Calculated properties

A neutral germanium vacancy (V_Ge) (site 5 of 12) in SnGe6Si (Cm) (periodic cell with 32 atoms) was studied in PBEsol, where its mean density of states in a window of roughly ±0.4 eV centred on EF equals 0.181 states/eV per atom.